formula  symmetry  case  theory  result
CaMgMo2O8  P2, monoclinic  -  PBEsol  cell volume per atom 11.8 Å³/atom
Y2ScN3  P-3m1, trigonal  (11-20) facet, t_film = 10.0 Å  HSE06  theoretical smallest direct gap 1.722 eV